Calculated properties

Task: estimate the r2SCAN+rVV10 result for initially bare diamond(100), with symmetric dimers (2×1), after adsorbing 4.0 HF per nm² (cell area 1.01 nm²) (remark: r2SCAN+rVV10's magnetism here may be an artefact).
Answer: mean atoms-in-molecules (AIM) charge by Bader partitioning for added H with C coordination number 1 0.06 e and mean H-C bond distance for added H coordinated to 1 C 1.090 angstrom

Task: estimate the r2SCAN+rVV10 result for the etch step (*Ge)2(*GeH)Ge(OH) + HF(g) + H2O(g) → (*Ge)2GeF(OH) + *GeH2 + H2O(g) (HF breaking the Ge-Ge dimer bond, with H2O as the proton's relay) on (100) face of germanium in the 2×1 reconstruction, with each dimer passivated by one OH and one H and OH confined to one side of the row (Ge site (starting bonds O 1.80, Ge 2.44, Ge 2.45, Ge 2.51 Å) whose 2.51 Å bond is broken, cell area 1.28 nm²) (remark: its k-points omit Γ, so the gap may be too wide).
Answer: bottom of the slab's unoccupied states relative to vacuum at the end of the step, with any evolved gas removed -3.64 eV

Task: estimate the ωB97M-V/SMD//B3LYP-D4 result for the second transition state in the aqueous cleavage of the Sn-O bond of Sn(CH3)(OH)2-OSn(OH)2CH3 (a cluster model of a tin-oxo resist) by oxalic acid (3 further explicit waters, etchant at 1 mol/L, a path on which the metal first binds the new group; at this point: Sn-O forms) (remark: the vibrations don't confirm a saddle).
Answer: Wiberg bond index of the Sn–O bond to the leaving group 0.48 and IAO-derived partial atomic charge on the O being displaced -0.83 e

Task: estimate the DFT (r2SCAN) result for an O atom (bonded to 2 In and 1 Ga; 2.81 Å from the defect) at interstitial H (charge -1; as H on metal; nearest metals In at 1.9 Å, In at 2.0 Å, Ga at 2.7 Å, In at 3.2 Å and In at 3.2 Å) in In-Ga-O in the amorphous phase (In:Ga at. ratio 3:1) (remark: such values missed their lab check; a learned potential made the glass; usually not the lowest form at this charge; includes a lasting rearrangement of the glass).
Answer: ¹⁷O NMR quadrupolar coupling parameter C_Q 5.91 MHz and asymmetry parameter of the nuclear quadrupole interaction 0.51

Q: What does r2SCAN+rVV10 give for rock salt GaN with P on 2.08% of the anion sites (stress-free, Ga48PN47 cell) (remark: this method missed its lab check)?
A: The ΔE relative to wurtzite is 913.9 meV per formula unit.

Q: What does r2SCAN with a full core hole give for an O atom (neighbours Ga at 1.87 Å (which has 4 O), Zn at 2.03 Å (4 O), In at 2.26 Å (6 O), In at 2.61 Å (6 O)) in amorphous In-Ga-Zn oxide (In:Ga:Zn = 2:2:1) (defect-free, quenched sample 8, 1 eV broadening, energy scale calibrated to ZnO's measured peak) (remark: such values missed their lab check; a learned potential made the glass)?
A: The photon energy at which the O K-edge absorption cross section first reaches 0.25 Mb is 531.96 eV, the intensity-weighted mean energy of the O K-edge absorption (528–548 eV) is 538.05 eV, the X-ray absorption peak energy E_p (O K edge, 1st of 2 peaks) is 533.7 eV and the O K-edge XAS peak position (peak 2 of 2) is 538.0 eV.

Task: estimate the hybrid DFT (HSE06) result for Si on Hf's site next to Si on Hf's site in monoclinic HfO2 (P21/c) (charge +1, spin 1/2, about C1 symmetry, nucleus: O with 3 Hf at 2.07 to 2.17 Å and 1 O at 2.13 Å, 2.13 Å from the atom with the most spin).
Answer: isotropic hyperfine interaction with the oxygen-17 nucleus -75.4 MHz, ¹⁷O anisotropic HFCC A_aniso (A∥ = A_iso + 2A_aniso) -73.0 MHz, eQV_zz/h at the ¹⁷O nucleus -6.13 MHz, nuclear quadrupole coupling asymmetry η 0.05, net unpaired spin inside the atomic Voronoi polyhedron 0.445 electrons and s contribution to the site's PAW-sphere spin magnetisation 0.012 electrons

Q: What does rev-vdW-DF2 give for the reaction Ir(EtCp)(CO)2* → Ir(cyclo[C(CHCH3)CHCHCHCH])(CO)2* + H* on Ir(111) precovered with 5.6 NH per nm² (A = 1.61 nm²) (remark: the layer has a lower arrangement that the search missed; the layer rearranges into a higher form than its reference, and a lower one may exist; the search may have missed a lower arrangement of the layer)?
A: The d_TS(C-H), breaking bond is 1.56 angstrom, the TS imaginary mode frequency with a frozen slab (absolute value) is 616 cm⁻¹, the net atomic Bader charges summed over the adsorbate in the transition state is -0.51 e and the zero-point energy contribution to the forward activation barrier is -0.19 eV.

Q: What does r2SCAN+rVV10 give for a surface Si atom (bonded to 4 Ti, and to Si of the adsorbate; 0.1 Å above the adsorbate-free surface's top heavy atom) beside reacted SiMe3(OMe) (split into C3H9Si (on Si and Ti) and CH3O (on Ti)) on bare, unpassivated (001) surface of the C54 polymorph of TiSi2 (adsorbed at a surface density of 0.64 × 10¹⁴ per cm²) (remark: the thin slab distorts; the surface is metastable, as it has a lower form; other products may be lower)?
A: The Si-Ti bond length (min) is 2.60 angstrom, the longest Si–Ti bond length is 2.80 angstrom and the length of the Si–Si bond to the adsorbate is 2.44 angstrom.

Q: What does r2SCAN + T-matrix and Boltzmann transport give for Nb incorporated on the Ga sublattice (NbGa) in monoclinic gallium oxide (octahedral Ga site, charge state +1, 1 unpaired electron, no phonon–free-carrier scattering, 1×10²⁰ cm⁻³, direction-averaged) (remark: this method missed its lab check on dopants that give free carriers; the defect's scattering is probably a little low; leaves out scattering by the defect's spin or reorientation; probably a little high, from the phonon mesh)?
A: The κ_L reduction at room temperature is 9.2 % and the Δ(1/κ) at room temperature is 5.4 m K/kW.

Task: estimate the rev-vdW-DF2//r2SCAN+rVV10 result for the reaction Sr* + 2 F* + 2 PMe3(g) → Sr vacancy + SrF2(PMe3)2(g) at a top Sr atom (originally bonded to 7 F) on SrF2(111) (1.29 nm² cell) (remark: not checked against measurements).
Answer: overall reaction energy per atom removed 4.86 eV

Q: What does DFT (r2SCAN) give for metastable Al3Sc(111)/N-terminated wurtzite AlN(000-1) coincidence interface with Sc substituting for Al (one antisite atom per 1.16 nm², 4:13 coincidence of surface cells, 13.9° rotation, AlN strained by 3.2% and 3.2%) (remark: not checked against measurements; an idealized interface, with no sites tried inside the AlN; the clean interface may be only metastable; the fracture surfaces are metastable; the conductor would break within itself first; includes a transfer of charge that parted faces wouldn't have)?
A: The free-surface segregation energy from a substitutional site in bulk Al3Sc (negative if bound) (antisite atom on the AlN fracture surface) is -6.32 eV.

Task: estimate the LAK on r2SCAN geometries result for an O atom (bonded to 2 Ga and 1 Zn at 1.85 to 2.00 Å) (the higher in coupling of 2 such) in Ga-Zn-O in the amorphous phase (Ga:Zn at. ratio 5:1) (quenched structure 7, no defects) (remark: such values missed their lab check; a learned potential made the glass).
Answer: ¹⁷O NMR quadrupolar coupling parameter C_Q 5.15 MHz

Task: estimate the optB88-vdW//rev-vdW-DF2 result for SiFI3* → SiI3* + F* on Si-terminated HfSi(210) (b < c < a) (remark: not checked against measurements; an adsorbate has partly split).
Answer: reaction energy for separately adsorbed reactants and products -0.59 eV

Task: estimate the ωB97M-V/SMD//B3LYP-D4 result for the first intermediate in the aqueous cleavage of the Si-O bond of Si(NH2)3-OSiH3 (a cluster model of silicon oxynitride) by HF with H3PO4 (3 further explicit waters, etchant at 1 mol/L, its parts already together, associative path; at this point: adduct).
Answer: Wiberg bond index of the Si–O bond to the leaving group 0.70, intrinsic atomic orbital (IAO) charge on the Si center 1.83 e, IAO-derived partial atomic charge on the O being displaced -1.01 e and Wiberg bond index of the newly formed Si–F bond 0.47

Q: What does LAK on r2SCAN geometries give for a Zn atom (bonded to 4 O at 1.90 to 2.02 Å) (the higher in coupling of 2 such) in amorphous In-Ga-Zn oxide (In:Ga:Zn = 2:1:3) (defect-free, quenched sample 3) (remark: such values missed their lab check; a learned potential made the glass)?
A: The C_Q (e²qQ/h) of ⁶⁷Zn is 14.7 MHz.

Task: estimate the binary-encounter-Bethe (BEB) theory on G0W0 levels//ωB97X-D3(BJ) result for gaseous c-C5HF7 (name: 1,3,3,4,4,5,5-heptafluorocyclopentene) (remark: not checked against measurements).
Answer: electron energy E_max at peak ionization cross section 111 eV

Q: What does DFT (r2SCAN) give for an ordered alloy with Si substituting for 1 of 8 In atoms in InP (indium phosphide) (F-43m) (F-43m In7SiP8 cell, zero net charge, [111] tensile loading, transverse and shear stresses relaxed) (remark: on a coarse k-mesh that may miss the band edges)?
A: The HOMO–LUMO gap at the maximum r2SCAN stress (zero if the dopant introduces carriers) is 0.00 eV.

Task: estimate the r2SCAN + T-matrix and Boltzmann transport result for vanadium incorporated on the Zn sublattice in ZnO (zinc oxide) (1 × 10^20 defects per cm^3, each with charge +1 and 2 unpaired electrons, no phonon scattering by free carriers) (remark: this method missed its lab check on dopants that give free carriers; the defect's scattering is probably a little low; leaves out scattering by the defect's spin or reorientation; the longest shear waves are probably too slow).
Answer: average defect scattering rate of 0.5 THz phonons from the force-constant difference alone 0.015 ns⁻¹ and average defect scattering rate of 1 THz phonons from the force-constant difference alone 0.16 ns⁻¹

Task: estimate the DD-RSH-CAM result for C incorporated on the S sublattice (CS) in 3R-molybdenum disulfide (R3m) (3a site, CN = 3 (Mo), d_avg = 2.40 Å).
Answer: emission linewidth at room temperature for hole capture by the -1 charge state 0.23 eV

Q: What does RPBE give for Ti diffusion along the coincidence interface of Ir(111) with Ti-terminated TiN(111) (matched at 16:13 surface cells, rotated by 13.9°, TiN strained by 0.8% and 0.8%) (remark: the same calculation in r2SCAN missed its lab check; an idealized interface; metastable, as the host can rebuild around the defect)?
A: The ΔE(Ti_Ir–V_Ir) vs. the lowest-energy Ti configuration there is 1.14 eV.

Task: estimate the HSE06 ΔSCF on r2SCAN+rVV10 geometries result for a Si atom (in a molecule with no bond to the surface; bonded to O and 3 C) of intact adsorbed SiMe3(OEt) on hydroxylated alpha-phase Al2O3 (0001) with 15.3 × 10¹⁴ bridging OH groups per cm² (adsorbed at a surface density of 0.73 × 10¹⁴ per cm²) (remark: not checked against measurements).
Answer: core-level Si 2p3/2 binding-energy shift (relative to Si bonded to O and 3 C in gaseous SiMe3(OEt)) -0.53 eV

Task: estimate the r2SCAN+rVV10 result for the band of the symmetric N-H stretch of NH2 bonded to two Ru (2 modes per cell) at the reacting site after the step N2H4 → NH2* + NH2* (N2H4 dissociates at its N-N bond) on bare Ru(0001) surface (simulation cell of 1.0 nm²) (remark: the product may have lower forms).
Answer: mean length of the bonds involved in the stretch 1.017 angstrom and Cartesian force constant of the bonded pair projected onto the bond axis 39.7 eV/Å²

Q: What does DFT (r2SCAN) give for an O atom (bonded to 2 In and 2 Zn; 3.50 Å from the defect) at interstitial H (charge +1; as a hydroxyl; nearest metals Zn at 2.3 Å, In at 2.6 Å, In at 2.7 Å, In at 2.7 Å and In at 2.8 Å) in amorphous In-Zn oxide (In:Zn = 2:1) (remark: not checked against measurements; a learned potential made the glass; the structure isn't a minimum in HSE06; without the cell's charged background, about 0.2 eV higher per unit of positive charge; with the core hole its sign may differ)?
A: The O 1s XPS binding energy shift (initial-state approximation) referenced to the mean of all O sites in the defect-free film is 0.34 eV and the initial-state O 1s core-level binding energy shift relative to the same atom in the defect-free structure is 0.04 eV.